Simulation summary

magnesium aluminum oxide (MgAl2O4) (Cmcm), arsenic at the oxygen position (next to 4 Al), 1 in 40 by r²SCAN -> net spin magnetisation per cell 1 Bohr magnetons, largest on-site spin moment 0.378 Bohr magnetons
lutetium trifluoride (LuF3) (Pm-3m), sulfur at the fluorine position, 1 in 24 by r²SCAN -> net spin magnetisation per cell 1 Bohr magnetons
strontium chromate (SrCrO4) (I41/a), vanadium at the chromium position, 12.5% V by GGA-PBEsol -> net spin magnetisation per cell 1 Bohr magnetons, largest on-site spin moment 0.169 Bohr magnetons
silver tetracyanoborate (AgBC4N4) (P-43m), hafnium at the silver position, 1 in 4 by LDA -> net spin magnetisation per cell 1 Bohr magnetons, largest on-site spin moment 0.395 Bohr magnetons
Rb2PdH4 (I4/mmm), barium at the rubidium position, 1 in 8 by GGA-PBEsol (remark: doubtful) -> net spin magnetisation per cell 0.177 Bohr magnetons, largest on-site spin moment 0.009 Bohr magnetons
sodalite-type tetracalcium trialuminate, phosphorus at the oxygen position (3-fold site), 1 in 26 by r²SCAN -> net spin magnetisation per cell 1 Bohr magnetons, largest on-site spin moment 0.456 Bohr magnetons
LiCaUF8 (I-4), neutral hydrogen interstitial, 33-atom cell by r²SCAN -> net spin magnetisation per cell 4 Bohr magnetons, largest on-site spin moment 1.294 Bohr magnetons
HgZn3Se2Te2 (P3m1), bismuth at the selenium position (next to 4 Zn), 1 in 8 by MS-B86bl (remark: doubtful: the moment doesn't fit the electron count, so bands are partly filled on this k-mesh) -> net spin magnetisation per cell 0.519 Bohr magnetons, largest on-site spin moment 0.080 Bohr magnetons